r2SCAN meta-GGA gives Mg1 Pd3 Sn1 (space group C2/c) a heat of formation of -0.61 eV atom⁻¹.
HSE06 hybrid DFT gives Co1 F6 Li1 Na2 (space group I4/m) a theoretical E_gap of 5.27 eV.
r2SCAN+U predicts that Co1 Ni1 O3 (space group P1̄) has an n-type DOS effective mass of 4.7 m_0, a conduction band effective density of states Nc at 300 K of 2.6e+20 cm^-3, a gap to the next-higher conduction band in the same spin channel of 0.06 eV, a hole eff. mass of 3.1 m_0, a hole DOS effective mass of 7.5 m_0 and an effective density of states at the valence band edge at 300 K of 5.1e+20 cm^-3.
r2SCAN+rVV10 gives La4Sb3As (space group Cmmm) an unscreened plasma frequency of 0.82 eV, a square root of the mean-square Fermi velocity of 3.60 ×10⁵ m/s, a ρ0 × λ of 283 ×10⁻¹⁶ Ω m², a minimum plasma frequency of 0.78 eV, a max. plasma freq. of 0.90 eV and a product of bulk resistivity and mean free path (ρ0λ) along the optimal axis of 244 ×10⁻¹⁶ Ω m².